Calculated properties

## NaLaTi2O6 (space group I-42m, #121)
SevenNet-l3i5+D3(BJ) (machine-learned potential) results
cell volume per atom: 12 Å³ per atom

## Ni2InVO6 (space group R3, #146)
r²SCAN results
max. atomic spin moment m_s: 1.610 μ_B